## PuPd2Si2 (plutonium palladium silicide) (space group I4/mmm)
r2SCAN results
magnetization M: 0.00 μ_B/atom

## Li4Mg5O7 (space group P-3m1)
r2SCAN results
formation enthalpy: -2.58 eV per atom

## Li4TiS4 (lithium titanium sulfide) (space group I-4)
r2SCAN+rVV10 results
magnetization M: 0.00 μ_B/atom

## intermetallic Pt2In3 (space group P-3m1)
r2SCAN results
ρ: 12.13 g/cc
formation energy ΔEcp relative to the most competing phases: 14 meV per atom
cohesive energy of the solid: 4.31 eV per atom
DOS at the Fermi level: 0.20 per eV per atom